Task: estimate the HSE06 result for Rh substituting for Pt (site 1 of 2) in TiSnPt2S8 in P2/m (1 in 4).
Answer: theoretical energy of the lowest unoccupied state relative to the highest occupied state 0.000 eV